Calculated properties

According to r2SCAN+rVV10, octylphosphonic acid adsorbed on amorphous SiO2 with 4.1 OH per nm² (2.90 nm² cell) (remark: not checked against measurements; one patch of a glass that a learned potential made; the slab has a lower form) has a molecular adsorption energy (negative if bound) of -1.79 eV.